First-principles data

alpha-quartz germania
functional: PBE+D3(BJ)
remark: doubtful: it includes the strain energy of another functional's geometry
ΔE relative to Pbcn: 28.74 meV atom⁻¹